Calculated properties

According to r²SCAN+SOC, a tetragonal SrMgHfPt2(100) slab in I-4m2, #119 (film thickness 6.5 Å) has a work function of 3.49 eV.
At the r²SCAN+D3(BJ)-ATM level, a monoclinic FrVTe2(100) slab in C2/c, #15 (film thickness 11.3 Å) shows a work function of 3.63 eV.
According to r2SCAN, a (010) film of TiCoAl4 (about 10 Å thick (on the ordered crystal's own axes), with Ge for the outermost Al) has a work function of 4.43 eV.
At the LDA level, a monoclinic La2CoAg(010) slab in P2_1/m, #11 (film thickness 11.1 Å) shows a work function of 2.94 eV.